Simulation summary

[DFT-r2SCAN] VSi₂ deposited on Si(100), with In segregated at the interface: energy per unit interface area = 1.74 J/m2
[DFT-r2SCAN] Nb₄N₅ deposited on c-BN(110): energy per unit interface area = 3.76 J/m2
[DFT-r2SCAN] YSb deposited on ZnTe(110): energy per unit interface area = -0.60 J/m2
[DFT-r2SCAN] NiB deposited on β-Ga₂O₃(010): energy per unit interface area = 1.08 J/m2